r²SCAN gives an O atom (bonded to 2 In and 1 Zn; 3.67 Å from the defect) at an O vacancy holding two H (charge +2; as one H on metal and a hydroxyl; the missing O was bonded to 1 In, 2 Ga and 1 Zn; nearest metals Ga at 1.8 Å, Ga at 2.3 Å, In at 2.4 Å, Zn at 2.8 Å and Ga at 3.4 Å) in non-crystalline In–Ga–Zn oxide with [In]:[Ga]:[Zn] = 2:3:1 (remark: such values missed their lab check; a learned potential made the glass) a ¹⁷O quadrupolar coupling constant C_Q of 7.12 MHz and an asymmetry parameter of the nuclear quadrupole interaction of 0.63.